Calculated properties

GeSb$_{2}$S$_{2}$Te$_{2}$ in R3m, nanosheet, 1-layer-thick film | r²SCAN+rVV10 | hole mass (harmonic mean over directions): 0.784 m_e
SrSnP in P4/nmm, (100) slab, 10.8 Å thick film | r2SCAN (remark: doubtful: it includes the strain energy of another functional's geometry) | surface energy: 0.75 J/m2
Ga$_{2}$AlInO$_{6}$ in R3, Pb$_{\mathrm{In}}$ center, substituted fraction x = 1/4 | PBE | net spin moment of the cell: 0.926 μB | largest spin moment on one atom: 0.208 μB
CoNiSi$_{4}$ in R$\bar{3}$m, V$_{\mathrm{Si}}^{0}$ center (10-fold site), periodic cell with 24 atoms | WC | density of states within about 0.4 eV of the Fermi level: 0.299 states/eV per atom